ruthenium (space group Fm-3m, No. 225), stretched along [100] with all other stress components relaxed to a constant 8 GPa hydrostatic pressure, stress and strain in excess of their hydrostatic values / RPBE (remark: not checked against measurements; in r2SCAN an instability sets in before the peak) / ideal tensile strength (first maximum of the true stress) 49.2 GPa / engineering strain at the peak of the tensile stress–strain curve 22.5 %
Cu (space group Fm-3m), ordered alloy with In on 1 of 16 Cu sites, neutral Cu15In cell of symmetry Im-3m, in tension along [110], other stresses relaxed / PBEsol (remark: not checked against measurements; earlier instabilities weren't tested) / ideal tensile strength (first maximum of the true stress) 4.39 GPa / engineering strain at the peak of the tensile stress–strain curve 6.2 % / ideal tensile strength change (σ_alloy − σ_host)/σ_host -22.6 %
scandium nitride (space group Fm-3m, No. 225), under uniaxial tension along [111], all other stress components relaxed / PBEsol (remark: the same calculation in r2SCAN missed its lab check; in r2SCAN an instability sets in before the peak) / ideal tensile strength (first maximum of the true stress) 89.0 GPa
pristine fcc Au, normal tension on (111) at 0 K, lateral lattice clamped, no shear, smallest repeating cell (slip-free) / r2SCAN (remark: not checked against measurements) / ideal tensile strength (maximum normal stress) 12.9 GPa
niobium nitride (space group Fm-3m, No. 225), stretched along [100] with all other stress components relaxed to a constant 8 GPa hydrostatic pressure, stress and strain in excess of their hydrostatic values / PBEsol (remark: not checked against measurements; in r2SCAN the structure is unstable, or nearly so, even before it's strained; earlier instabilities weren't tested) / ideal tensile strength (first maximum of the true stress) 37.7 GPa / engineering strain at the peak of the tensile stress–strain curve 12.5 %